Q: What does DFT (r2SCAN) give for a Ga atom (with a share of the trapped electrons; neighbours O at 1.86, 1.87 and 1.95 Å; nearest metal Zn at 2.64 Å; 1.52 Å from the defect) at an O vacancy (charge 0; the missing O was bonded to 1 In, 2 Ga and 1 Zn; nearest metals Ga at 1.5 Å, Zn at 1.7 Å, Ga at 2.4 Å, In at 2.5 Å and In at 3.5 Å) in amorphous InGaZnO4 generated with a cooling rate of 270 K/ps (remark: a learned potential made the glass)?
A: The defect-induced increase in the s-electron population of the atom's sphere is 0.10.